Computed values

We ran DFT (r2SCAN) on Mg$_7$Ir$_2$Au$_2$ [No. 2] and found that its field gradient Vzz (Ir) is -4.65 ×10²¹ V/m², its field gradient's asymmetry (Ir) is 0.87, its quadrupole coupling size (Ir) is 91.7 MHz, its highest NQR line (Ir) is 51.3 MHz, its field gradient Vzz (Au) is -22.7 ×10²¹ V/m² and its field gradient's asymmetry (Au) is 0.40.
We ran DFT (r2SCAN) on NiPtZn$_3$ [No. 15] and found that its field gradient Vzz (Pt) is 11.7 ×10²¹ V/m² and its field gradient's asymmetry (Pt) is 0.55.
We ran DFT (r2SCAN) on Zr2Mn3Ir [R-3m] and found that its field gradient Vzz (Ir) is -7.17 ×10²¹ V/m², its field gradient's asymmetry (Ir) is 0.58, its quadrupole coupling size (Ir) is 141 MHz and its highest NQR line (Ir) is 74.6 MHz.
When Ti$_2$IrPt [No. 123] is calculated with DFT (r2SCAN), the field gradient Vzz (Ir) is 4.44 ×10²¹ V/m² and the field gradient's asymmetry (Ir) is 0.00.